Formula & Symmetry & System & Theory & Remark & Result \\
\hline
Zr3GeO8 & I-42m & Pt substituting for Zr (4-fold site), 1 in 12 & r²SCAN & - & computed widest DOS gap near the Fermi level EF 2.403 eV; computed HOMO-LUMO gap 2.403 eV \\
ThSe2Cl2 & C2/m, #12 & sheet, 3L & HSE12 & - & IP 6.52 eV \\
Ti5Ge2Sb & I4/mcm & neutral Ge vacancy, 32-atom cell, from the pure elements & PET-OMAD-S (machine-learned potential) & - & energy of formation 3.37 eV \\
VRh3 & Pm-3m & Fe substituting for V, 12.5% Fe & r2SCAN+rVV10 & - & near-Fermi-level density of states (DOS, window half-width ≈ 0.4 eV) 0.704 states/eV per atom; spin polarization P close to the Fermi level 4.38 %; total spin moment ms of the cell 4.83 μB; maximum site-projected spin moment 3.452 μB \\
Fe5CoNi4 & - & (110) film, ~8 Å thick ({310} of the parent tetragonal lattice), outermost Fe replaced by Pd & HSE06 & doubtful: the cells may be in different spin or electronic states, so their differences needn't come from the stated change & near-Fermi-level density of states (DOS, window half-width ≈ 0.2 eV) 0.338 states/eV per atom; spin polarization P close to the Fermi level -33.33 % \\
Ca2Ti3O8 & C2/m, #12 & (110)-oriented surface, 15.7-Å-thick slab & HISS & - & IP 7.71 eV \\
purple plague (AuAl2) & Fm-3m & V substituting for Au, 1 in 8 & LDA & - & near-Fermi-level density of states (DOS, window half-width ≈ 0.4 eV) 0.402 states/eV per atom \\
Sr3B2O6 & R-3c, #167 & boron-site gallium, on 1 of 8 sublattice sites & r²SCAN & - & substitution energy 3.28 eV \\
Au2Cu & Pnma, #62 & (001)-oriented surface, 8.3-Å-thick slab & WC & - & surface energy σ 1.65 J/m^2 \\
AgIn5S4Se4 & P-42m & Zr substituting for In (next to 2 S and 2 Se), 1 in 10 & r2SCAN+D3(BJ)-ATM & - & substitution energy -1.02 eV \\
TiIr2In & I4/mmm, #139 & - & BEEF-vdW & - & near-Fermi-level density of states (DOS, window half-width ≈ 0.4 eV) 0.320 states/eV per atom \\
FeCoNi3 & P3m1, #156 & nickel-site gallium (site 6 of 6), 16.7% Ga doping & PBEsol & - & near-Fermi-level density of states (DOS, window half-width ≈ 0.4 eV) 1.175 states/eV per atom; spin polarization P close to the Fermi level -37.69 %; total spin moment ms of the cell 9.8 μB; maximum site-projected spin moment 2.450 μB \\
Ta9MoNb2C6 & P3m1, #156 & two solute atoms far from each other & PBEsol & doubtful: the reference from which the result counts may be unsound & pair interaction energy (negative = attractive) 0.030 eV \\
delafossite CuGaO2 & R-3m & Rh substituting for Cu, 14.3% Rh & HSE06 & - & computed HOMO-LUMO gap 1.012 eV; total spin moment ms of the cell 0.000 μB; maximum site-projected spin moment 0.000 μB \\
PNF2 & Cmc21 & Ge substituting for N, 1 in 8 & rVV10 & - & substitution energy 3.17 eV \\
CrIrCo2 & Cmcm & - & r²SCAN & doubtful: it includes the strain energy of another functional's geometry & formation energy 0.00 eV/atom \\
monoclinic fergusonite lutetium orthoniobate & - & lutetium-site gadolinium, on 1 of 4 sublattice sites & r²SCAN & - & substitution energy 0.17 eV \\
GeSeTe & Pmm2 & sheet, 3 layers & LDA & - & near-Fermi-level density of states (DOS, window half-width ≈ 0.2 eV) 0.333 states/eV per atom \\
Ba2CaBiO6 & R-3 & Cd substituting for Ca, 1 in 4 & r²SCAN & - & substitution energy 4.10 eV \\
RbBrF6 (rubidium hexafluoridobromate(V)) & R-3m, #166 & (11-20)-oriented surface, 11.7-Å-thick slab & LDA & doubtful: it includes the strain energy of another functional's geometry & surface energy σ 0.13 J/m^2 \\
CoPt2Ni & R-3m, #166 & (10-10)-oriented surface, 7.7-Å-thick slab & r²SCAN & - & average nearest-neighbor distance ⟨dNN⟩ 2.536 angstrom; film thickness measured between the outermost atomic centers 6.979 angstrom; closest atom–atom distance 2.443 angstrom \\
NdTeCl & P4/nmm, #129 & (001)-oriented surface, 8.0-Å-thick slab & PBEsol & - & E_vac − E_CBM 5.43 eV \\
CoNi3Cu2 & Pmn21, #31 & (100)-oriented surface, 6.2-Å-thick slab & EAM (force field) & - & surface energy σ 1.94 J/m^2 \\
kesterite copper zinc tin selenide & - & copper-site calcium (site 1 of 2), on 1 of 10 sublattice sites & r²SCAN & - & a-axis lattice constant 5.769 angstrom; cell parameter along the c axis 11.49 angstrom; doped-site bond distance d_avg, averaged over the 4 nearest neighbours 2.790 angstrom; volume change per atom 3.424 % \\